With r²SCAN+rVV10, we obtain for the (111) surface of K5Ge2Se5 (space group P-1) a surface energy γ of 0.3 J/m².